Calculated properties

r²SCAN+rVV10 predicts that rhombohedral GeO$_{4}$Zn$_{3}$ (space group R3m) (+0.5% biaxial strain in the (0001) plane) has a strain energy per atom of 0.420 meV per atom and a mean in-plane stress (negative in compression) of 1.235 GPa. PBEsol gives Y2Sc2InN5 (space group I4mm) (+2% biaxial strain in the (001) plane, other dimensions held) a strain energy per atom of 12.73 meV per atom and a mean in-plane stress (negative in compression) of 7.700 GPa. PBE gives a 2D sheet of H$_{2}$Mg$_{2}$O$_{3}$ (+1.5% biaxial strain in its plane) a strain energy per atom of 2.863 meV per atom and a mean in-plane 2D stress (positive = tensile) of 2.555 N/m. CHGNet 0.3.0 (machine-learned potential) gives cubic Ba$_{2}$O$_{6}$TiZr (space group Fm-3m) (-1.5% uniaxial strain along [111]) a strain energy per atom of 1.839 meV per atom and a uniaxial stress (tension positive) of -2.727 GPa. PBEsol predicts that triclinic ordered Hf$_{0.75}$Zr$_{0.25}$O$_{2}$ (space group P1) (+0.5% biaxial strain in the (001) plane) has a strain energy per atom of 0.634 meV per atom and a mean in-plane stress (negative in compression) of 2.178 GPa. rigid-ion Morse (force field) predicts that rhombohedral BaO$_{3}$Ti (-3% uniaxial strain along [0001]) (remark: doubtful) has a strain energy per atom of 11.59 meV per atom and a uniaxial stress (tension positive) of -9.677 GPa. PBE predicts that C40 CrSi$_{2}$ (-2.25% biaxial strain in the (0001) plane, other dimensions held) has a strain energy per atom of 19.88 meV per atom and a mean in-plane stress (negative in compression) of -12.13 GPa. MACE-MPA-0 (machine-learned potential) gives GeSiCSn (space group R3m) (-1% uniaxial strain along [0001]) a strain energy per atom of 0.847 meV per atom and a uniaxial stress (tension positive) of -1.448 GPa. PBEsol predicts that orthorhombic NbSi$_{4}$Ti (space group F222) (+0.75% uniaxial strain along [001]) (remark: doubtful) has a strain energy per atom of 1.039 meV per atom. LDA predicts that orthorhombic PbSSeSn (space group Pmm2) (-2.25% biaxial strain in the (001) plane, other dimensions held) has a strain energy per atom of 11.80 meV per atom and a mean in-plane stress (negative in compression) of -3.467 GPa. LDA predicts that orthorhombic As$_{2}$Ga$_{2}$In$_{3}$P$_{3}$ (space group Imm2) (+1.5% biaxial strain in the (010) plane) has a strain energy per atom of 4.730 meV per atom and a mean in-plane stress (negative in compression) of 2.115 GPa. PET-MAD-S 1.6 (machine-learned potential) predicts that Hf2ZrTiO8 (space group Pm) (-2.4% biaxial strain in the (001) plane, other dimensions held) has a strain energy per atom of 15.53 meV per atom and a mean in-plane stress (negative in compression) of -9.883 GPa.